Computed values

Crystal & Space group & System & Theory & Remark & Result \\
\hline
a-Si₂N₂O with mixed termination (1.7 NH₂ + 3.4 OH + 3.4 NH per nm²) & - & B2H6 adsorbed, cell footprint 1.18 nm², gas pressure set to 10 Pa & transition-state theory on rev-vdW-DF2//r²SCAN+rVV10 & not checked against measurements; one patch of a glass that a learned potential made; the slab has a lower form & log10 of the equilibrium fractional coverage by the intact molecule, ignoring reactions (250 °C) -8.0 \\
an isolated pair of neutral Ge and Re atoms & - & lowest electronic state found, relative to the separate atoms & scalar-relativistic CCSD(T) & not checked against measurements; lacks spin-orbit coupling, which matters here; less sure, as one determinant describes the pair poorly & interaction energy (1.3 Å apart) 46.73 eV; interaction energy (1.5 Å apart) 17.83 eV \\
amorphous SiO2 with 4.1 OH per nm² & - & MoCl5 adsorbed on a full inhibitor layer of CF3COOH (bound by CF3COOH + OH* → C2O2F3* + H2O; 3.4 per nm²), less one molecule per cell,, 1.45 nm² cell, gas at 10 Pa & transition-state theory on optB88-vdW//r²SCAN+rVV10 & not checked against measurements; one patch of a glass that a learned potential made; the slab has a lower form; with estimated vibrations & log10 of the equilibrium fractional coverage by the intact molecule, ignoring reactions (400 °C) -6.9 \\
Ce-doped polar orthorhombic ZrO₂ (Pca2₁) with Ce on 6.25% of cation sites & - & Zr₃₀Ce₂O₆₄ SQS (one configuration), (001) film strained biaxially by -2%, collective polarization reversal, anions crossing the cation planes, Pbcm-mediated & DFT (LDA) & not checked against measurements & energy of the reversed state relative to the start, with the dopants left in place -0.2 meV per formula unit; spontaneous polarization (half the charge switched along c) 68.7 μC/cm² \\
cyclo[CH(SiI)CHCHCHCH]* -> cyclo[CH(Si)CHCHCHCH]* + I* on Si-terminated TaSi₂(101̄2) & - & - & harmonic transition-state theory on rev-vdW-DF2 & this method missed its lab check on barriers; the barrier may be too low, as DFT didn't follow the whole path & log10 of the forward rate constant in s⁻¹ (200 °C) 11.1; log10 of the forward rate constant in s⁻¹ (300 °C) 11.3; log10 of the forward rate constant in s⁻¹ (400 °C) 11.5 \\
vacuum-separated ZrO₂ (001) slab containing 5 cation planes and constructed from the tetragonal structure (space group P42/nmc) & - & indexed with a = 3.6 Å, b = 3.6 Å, c = 5.2 Å, no adsorbates & r²SCAN+rVV10 & not checked against measurements & surface energy (mean of both faces) 1.6 J/m²; energy relative to the bulk monoclinic (P21/c) phase 590.3 meV per cation; energy of the crystal that it was cut from relative to the bulk monoclinic (P21/c) phase 60.9 meV per cation; magnitude of the difference between its faces' vacuum levels 0.01 eV \\
As-site-doped GaAs (F-43m) with 8.1×10²⁰ Si atoms per cm³ (3.7% of that sublattice) & - & periodic neutral impurities, r2SCAN lattice of the undoped host, spin-orbit coupling neglected & TASK on r²SCAN geometries & the same calculation in HSE06 missed its lab check & rise of the absorption edge 0.414 eV; optical effective mass of the holes 0.403 m_e; unscreened plasma energy 1.67 eV \\
acid hydrolysis of the Si–Si bond in the silicon cluster model SiH(SiH₃)₂-SiH₃ by H₃O⁺ in aqueous solution & - & with 3 extra water molecules treated explicitly, 1 mol L⁻¹ etchant, direct pathway involving no adduct & B3LYP-D4/C-PCM & this method missed its lab check; probably too high, as the hydronium must stay beside the bond & Gibbs energy rise at 25 °C (between the two points that set ωB97M-V's barrier) 203.3 kJ/mol \\
single Cs atom on freestanding 1H-MoS₂ monolayer with two adjacent S vacancies in the top S layer & - & - & RPBE on r²SCAN+rVV10 geometries & not checked against measurements & barrier to pass through the sheet from where it lands (from above) 12.13 eV; barrier to pass through the sheet from where it lands (from below) 11.94 eV \\
slab model of the orthorhombic Pca21 HfO₂ (001) surface (free-standing, 6 cation layers) & - & polar axis c, with 1 × (O²⁻ added on the positive face and O²⁻ taken off on the negative face) per 26 Å² cell, faces named by its polarization as cut & HSE06 on r²SCAN+rVV10 geometries & not checked against measurements; the film left that phase as it relaxed, and what it became depends on the search; rough, as the bare film leaves this phase & energy change from the bare film (per pair of charges put on the faces, negative if favorable) 0.000 eV \\
gas-phase dissociative electron attachment e⁻ + ZnEt(nBu) → ZnEt + nBu⁻ & - & - & PBE0-D3(BJ)//ωB97X-D3(BJ) & not checked against measurements & thermochemical threshold energy at 0 K 2.89 eV \\
W on Ga's site with added H near the interface of amorphous SiO₂ on amorphous InGaZnO₄ (model 2) & - & d_int = 4.0 Å (in a-InGaZnO₄, from interface #1) & DFT-r2SCAN & one site in one model; includes a wider rearrangement of the stack; an unsure charge correction; not checked against measurements & binding energy (positive if bound) relative to a free H atom (Fermi level at the VBM of amorphous InGaZnO4) 3.90 eV; binding energy (positive if bound) relative to a free H atom (Fermi level at mid-gap of amorphous InGaZnO4) 3.15 eV; binding energy (positive if bound) relative to a free H atom (Fermi level at the CBM of amorphous InGaZnO4) 2.39 eV \\
decomposition of surface-bound BH₂N(CH₃)₂ to surface-bound BHN(CH₃)₂ and hydrogen adatom on W(110) & - & - & harmonic transition-state theory on r²SCAN+rVV10//rev-vdW-DF2 & the same calculation in rev-vdW-DF2 missed its lab check on barriers & log10 of the forward rate constant in s⁻¹ (200 °C) 10.0; log10 of the forward rate constant in s⁻¹ (300 °C) 10.7; log10 of the forward rate constant in s⁻¹ (400 °C) 11.2; log10 of the backward rate constant in s⁻¹ (300 °C, per site at unit coverages) 8.2; log10 of the reaction probability per collision from the gas (300 °C) 0.0 \\
2H-MoS₂ & P6₃/mmc, No. 194 & Na-for-Mo substitution & DD-RSH-CAM & a lower state may be missing & transition level above valence band (-1/-2) 0.89 eV; transition level below conduction band (-1/-2) 0.57 eV \\
(0001) face of beta-Si₃N₄ bearing 6.0 NH₂ and 6.0 NH species per square nanometre & - & intact adsorbed AlHMe2, surface coverage 0.67 nm⁻² & r²SCAN on r²SCAN+rVV10 geometries & - & shift of the vacuum level by the adsorbate (relative to the adsorbate-free surface) 0.92 eV \\
gaseous WOCl4(NHMe2) & - & name: tetrachloro(dimethylamine)oxotungsten & PBE0-D3(BJ)//ωB97X-D3(BJ) & not checked against measurements & vertical ionization energy 10.30 eV; adiabatic ionization energy (the cation is in loosely held pieces) 8.56 eV; vertical electron affinity 2.97 eV; adiabatic electron affinity 3.22 eV; anion vertical detachment energy 3.44 eV \\
gas-phase dissociative ionization e⁻ + AlMeBr → AlBr + CH3⁺ + 2 e⁻ & - & - & r²SCAN-D4//ωB97X-D3(BJ) & not checked against measurements & thermochemical threshold energy at 0 K 11.76 eV \\
H-terminated Si(111) (one H per surface Si atom) & - & band of the bend of SiH bonded to three Si (2 modes per cell) at the reacting site before the step Si-H* + HfCl4 → Si-HfCl3* + HCl, slab model with a cell area of 1.2 nm² & rev-vdW-DF2 & not checked against measurements & infrared intensity (per cell, field normal to the surface) 0.0 km/mol \\
hexagonal BN & - & Ti-for-B substitution, chemical potentials referenced to the elemental phases & DFT-HSE06 & a hybrid suits this metal reservoir poorly; not checked against measurements & formation energy with Fermi level in mid gap 3.07 eV; most stable charge with Fermi level in mid gap 1 e; formation energy with Fermi level at valence band top (charge +1) 0.32 eV; formation energy with Fermi level at valence band top (charge 0) 3.42 eV; formation energy with Fermi level at valence band top (charge -1) 7.95 eV \\
Σ5 (110)/(7-10)[001] asymmetric tilt grain boundary in fcc Ir & - & - & PBEsol + Landauer transport & the same calculation in r2SCAN missed its lab check & specific resistance 0.674 fΩ m²; mean electron reflection probability (incident from the (110) grain) 57.7 %; mean electron reflection probability (incident from the (7-10) grain) 58.0 %; Landauer conductance per area 0.8591 ×10¹⁵ S/m² \\
wurtzite AlN & P6₃mc, No. 186 & Fe-for-Al substitution, orientation-averaged, defect charge -1, spin moment 4 μB, concentration 1·10²⁰ cm⁻³, neglecting scattering by free electrons and holes & HSE06 (partly with r²SCAN force constants) + T-matrix and Boltzmann transport & the same calculation in r2SCAN missed its lab check on dopants that give free carriers; the defect's scattering is probably a little low; leaves out scattering by the defect's spin or reorientation & lattice thermal conductivity at 300 K (free paths limited by boundaries to 20 nm) 28.9 W/(m K); lattice thermal conductivity at 300 K (free paths limited by boundaries to 100 nm) 59.1 W/(m K); lattice thermal conductivity at 300 K (free paths limited by boundaries to 1000 nm) 92.4 W/(m K) \\
gaseous Ag(hfac)(vtms) & - & hfac: hexafluoroacetylacetonato, vtms: vinyltrimethylsilane & PBE0-D3(BJ) & - & dipole moment 5.88 D; HOMO energy -7.25 eV; calculated HOMO-LUMO gap 5.17 eV; zero-point energy 582.1 kJ/mol; standard entropy at 298 K 701 J/(mol K); harmonic wavenumber of the strongest infrared band 1187 cm-1 \\
titanium copper silicide TiCuSi & Pnma, No. 62 & DFT-r2SCAN optimised structure, b0 < a0 < c0 & r²SCAN + Boltzmann transport with a constant mean free path & this method missed its lab check & apparent carrier density from the size of the mean Hall coefficient at 295 K 2.24 ×10²² cm⁻³; Hall mobility at 295 K per nm of mean free path 1.50 cm²/(V s) \\
intermetallic RuAl & Pm3̄m, No. 221 & shear displacement of 1/2[11̄1] across the (110) slip plane & PBEsol on r²SCAN geometries & not checked against measurements & unstable stacking fault energy (also relaxed sideways) 1005 mJ/m² \\